Task: estimate the r2SCAN result for the (211) facet of Nb4CoSi (P4/mcc, no. 124) (remark: on (211), next to Nb).
Answer: activation barrier E_a for N2(ads) dissociation calculated with the r2SCAN functional 0.87 eV

Q: What does r2SCAN give for the (001) facet of Nd2Co2Al (Immm, no. 71) (remark: on (001), next to Al, Co and Nd)?
A: The activation barrier E_a for N2(ads) dissociation calculated with the r2SCAN functional is 0.71 eV, the r2SCAN dissociative adsorption energy of N2 (adjacent fragments) is -1.67 eV and the r2SCAN TS energy for N2 dissociation relative to the gas-phase molecule and clean surface is -0.123 eV.

Q: What does r2SCAN give for the (01-12) facet of Nb7Rh (R-3m, no. 166) (remark: on (01−12), next to Nb)?
A: The activation barrier E_a for N2(ads) dissociation calculated with the r2SCAN functional is 0.80 eV, the r2SCAN dissociative adsorption energy of N2 (adjacent fragments) is -4.77 eV and the r2SCAN TS energy for N2 dissociation relative to the gas-phase molecule and clean surface is -2.368 eV.

Q: What does r2SCAN give for the (0001) surface of Zr2Al3C4 (P63/mmc) (remark: on the Al side of (0001), next to Al and C)?
A: The activation barrier E_a for N2(ads) dissociation calculated with the r2SCAN functional is 1.73 eV, the dissociative adsorption barrier of gas-phase N2 (r2SCAN) is 1.64 eV and the r2SCAN TS energy for N2 dissociation relative to the gas-phase molecule and clean surface is 1.636 eV.

Q: What does r2SCAN give for the (010) facet of LaIrIn4 (Cmcm, no. 63) (remark: on (010), next to In and La)?
A: The activation barrier E_a for N2(ads) dissociation calculated with the r2SCAN functional is 1.60 eV, the dissociative adsorption barrier of gas-phase N2 (r2SCAN) is 1.28 eV and the r2SCAN TS energy for N2 dissociation relative to the gas-phase molecule and clean surface is 1.275 eV.

Task: estimate the r2SCAN result for the (111) surface of PrSnGe (Cmcm) (remark: on (111), next to Ge, Pr and Sn).
Answer: activation barrier E_a for N2(ads) dissociation calculated with the r2SCAN functional 2.39 eV, dissociative adsorption barrier of gas-phase N2 (r2SCAN) 2.05 eV, r2SCAN dissociative adsorption energy of N2 (adjacent fragments) 0.46 eV and r2SCAN TS energy for N2 dissociation relative to the gas-phase molecule and clean surface 2.051 eV

Task: estimate the r2SCAN result for the (10-10) facet of EuCu2Al3 (P6/mmm, no. 191) (remark: on the EuAl side of (10−10), next to Al and Eu).
Answer: activation barrier E_a for N2(ads) dissociation calculated with the r2SCAN functional 0.49 eV, dissociative adsorption barrier of gas-phase N2 (r2SCAN) 0.19 eV and r2SCAN TS energy for N2 dissociation relative to the gas-phase molecule and clean surface 0.193 eV

Q: What does r2SCAN give for the (010) surface of Ca3Pt4Al7 (Immm) (remark: on the Ca3Al side of (010), next to Al and Ca)?
A: The activation barrier E_a for N2(ads) dissociation calculated with the r2SCAN functional is 1.44 eV, the r2SCAN TS energy for N2 dissociation relative to the gas-phase molecule and clean surface is -0.058 eV and the r2SCAN dissociative adsorption energy of N2 (adjacent fragments) is -1.15 eV.

Task: estimate the r2SCAN result for the (114) facet of Ti5Al11 (P4mm, no. 99) (remark: on the second side of (114), next to Al and Ti).
Answer: activation barrier E_a for N2(ads) dissociation calculated with the r2SCAN functional 0.39 eV, r2SCAN dissociative adsorption energy of N2 (adjacent fragments) -3.81 eV and r2SCAN TS energy for N2 dissociation relative to the gas-phase molecule and clean surface -1.230 eV